A N-on-O substitution (next to 1 Pd) in Sr2PdO4 (space group Pbam, no. 55) (1 in 16) was studied in HSE06, where its calculated largest gap near EF equals 1.521 eV, its calculated gap between the highest occupied and lowest unoccupied levels equals 1.521 eV, its total magnetic moment per cell equals 1 μB and its largest atomic spin magnetic moment equals 0.598 μB.
Within PET-MAD-S 1.6 (machine-learned potential), CdHg2Zn2Se5 (space group R3m, no. 160) is found to have a lowest optical phonon frequency at Γ (imaginary shown as negative) of 18.53 cm-1.
Y2PtPd3In2 (space group P3m1, no. 156) was studied in HSE06, where its electronic DOS in a window of about ±0.4 eV centered on the Fermi energy equals 0.451 states/eV per atom.
Within LDA, a (001)-oriented Zr4CuSe4S4 surface (space group F-43m, no. 216) (10.4 Å film) (remark: doubtful: it includes the strain energy of another functional's geometry) is found to have a surface formation energy of 0.57 J/m².
Within rVV10, Zr2Sn3S7Se3 (space group Cm, no. 8) is found to have a ΔEf of -0.88 eV per atom.
A (10-10)-oriented slab of Mo2GaC (about 8 Å thick, with Sn for the outermost Ga) was studied in r2SCAN, where its work function Φ equals 4.29 eV.
a (010)-oriented PdNiSn surface (space group P21/m, no. 11) (9.4 Å film) was studied in PET-OMat-S (machine-learned potential), where its surface formation energy equals 1.28 J/m².
a (001)-oriented Ti2As surface (space group I4/mmm, no. 139) (21.1 Å film) was studied in r²SCAN+rVV10 (remark: doubtful: it includes the strain energy of another functional's geometry), where its surface formation energy equals 1.90 J/m².
A vanadium-on-Nb substitution in ilmenite lithium niobate (1 in 8) was studied in r2SCAN, where its energy of substitution equals 1.31 eV.
S substituting for Cl (site 2 of 2) in RbCl (space group R3m) (25% S) was studied in rMGGAC (remark: doubtful: differences from other cells or methods may come from unequal k-meshes, smearings or other settings), where its largest atomic spin magnetic moment equals 0.501 μB.
A Mg-on-Ca substitution in Ca2Rh3Pt (space group R-3m, no. 166) (1 in 8) was studied in optB88-vdW (remark: doubtful: it includes the strain energy of another functional's geometry), where its energy of substitution equals 0.95 eV.
Sc6CuAuAl4 (space group I4/mmm, no. 139) was studied in r2SCAN, where its electronic DOS in a window of about ±0.4 eV centered on the Fermi energy equals 0.625 states/eV per atom, its modulus of rigidity (Hill average) equals 43.21 GPa, its Hill-averaged Young's modulus equals 111.5 GPa, its VRH Poisson's ratio equals 0.290, its polycrystalline longitudinal sound velocity equals 5.596 km/s and its polycrystalline transverse sound velocity equals 3.046 km/s.